Compound & Space group & Case & measured & Theory & Remark & Surface energy [J m⁻²] \\
\hline
(100) monoclinic Ru4U2Dy3 surface & C2/m & - & - & r2SCAN & - & 1.34 \\
(100) alpha-phosphorus sesquisulfide surface & - & - & - & r2SCAN+rVV10 & - & 0.14 \\
(110) cubic Zn3Ti3O surface & Fd-3m & - & - & r2SCAN & - & 1.89 \\
(100) cubic MnFe2Ge surface & Fm-3m & - & - & r2SCAN & - & 2.00 \\
(001) monoclinic In2Cu2TeS3 surface & C2 & - & - & r2SCAN+rVV10 & - & 0.58 \\
(001) monoclinic Sn7CoZn8Ag16Te8S24 surface & Cm & - & - & r2SCAN+rVV10 & - & 0.53 \\
ZrCu6Si2 & P4/mmm & (112) surface & - & RPBE & - & 1.14 \\
AuAl31Bi16Sb16 & C2 & (11-1) surface & - & r2SCAN+rVV10 & - & 0.65 \\
(10-11) hcp nickel surface & P6_3/mmc & - & Ni (Fm-3m): mean surface energy 2.385 J/m² (high temperature, printed temperature unit doubtful) & r2SCAN & - & 2.21 \\
(12-1) monoclinic Al3Pd surface & P2_1/m & - & - & r2SCAN & - & 1.06 \\
Nb3N2 & R-3c & (01-15) surface & - & r2SCAN & - & 2.64 \\
(11-22) hexagonal Ga3Ti10Sb3 surface & P-62m & - & - & r2SCAN & - & 1.66 \\
(121) tetragonal spinel V2MnO4 surface & I4_1/amd & - & - & r2SCAN & may be polar & 1.51 \\
Mn16TiSi15O48 & P1 & (11-1) surface & - & r2SCAN & - & 0.82 \\
(102) tetragonal AlIn3P4 surface & I-42m & - & - & r2SCAN & - & 0.80 \\
(01-2) triclinic Ga3Fe3Si2 surface & P-1 & - & - & r2SCAN & - & 1.31 \\
(11-20) hexagonal hafnium phosphide surface & P-6m2 & - & - & r2SCAN+rVV10 & - & 2.00 \\
(001) tetragonal Cd4TeS3 surface & I-42m & - & - & r2SCAN & - & 0.51 \\
Al5Sb3Te3 & Pmm2 & (100) surface & - & r2SCAN & - & 0.51 \\
(131) orthorhombic CoFeB surface & Fmmm & - & - & r2SCAN & - & 2.56 \\
(111) orthorhombic CuZrHfSi4 surface & Cmcm & - & - & r2SCAN & - & 1.91 \\
(111) triclinic Ga7InCu8O16 surface & P1 & - & - & r2SCAN & - & 0.77 \\
(10-10) hexagonal CoMn3Nb2 surface & P6_3/mmc & - & - & r2SCAN & - & 2.31 \\
(110) tetragonal Ga15InTe8Se32 surface & I-4 & - & - & r2SCAN & - & 0.23 \\
Ca3Al2As4 & C2/c & (001) surface & - & r2SCAN & - & 0.70 \\
TaW8 & I4/mmm & (110) surface & - & r2SCAN+rVV10 & - & 3.82 \\
Bi3MnNb12O36 & P1 & (001) surface & - & r2SCAN & may be polar & 0.94 \\
(010) orthorhombic CoW3B3 surface & Cmcm & spin-restricted & - & r2SCAN & - & 3.54 \\
(001) tetragonal Zr2PbO2 surface & I4/mmm & - & - & r2SCAN & - & 1.18 \\
(213) orthorhombic Pt2RhBa6 surface & Pnnm & - & - & r2SCAN & - & 0.45 \\
(101) tetragonal Cu16B15AsSe32 surface & I-4 & - & - & r2SCAN & - & 0.31 \\
TiPtZn2 & Fm-3m & (311) surface & - & r2SCAN & - & 1.64 \\